DFT results

compound, symmetry, case, theory, calculated Eg [eV]
ordered Sn0.5Ge0.5O2, "Cmmm, No. 65", biaxially strained by -0.5% in the (001) plane, PBE0@PBE, 3.55